DFT results

r2SCAN+SOC gives Zn3STe2 in #44 (remark: doubtful: it includes the strain energy of another functional's geometry) an energy of formation of -0.66 eV/atom. PBEsol gives Cs2InCrCl6 in #225 (remark: not the ground state) an energy of formation of -1.51 eV/atom.